Calculated properties

Compound	System	Theory	Remark	d_min(Nb-N) at the Nb solute [Å]	d_min(Nb-Rh) at the Nb solute [Å]	Nb solute charge from Bader analysis [e]	Magnetic moment of the Nb solute (Hirshfeld) [μ_B]	Voronoi atomic volume of segregated Nb [Å^3]
Nb at the Rh/β-Si3N4 coincidence phase boundary, (111) plane of Rh against (0001) plane of β-Si3N4	most energetically favourable site, 1 impurity atom per 1.56 nm², cell matching 25:3, misorientation 30°, strain on Si3N4 2%/2%	r2SCAN meta-GGA	an idealized interface, with no sites tried inside the Si3N4	2.04	2.63	1.68	0.00	14.4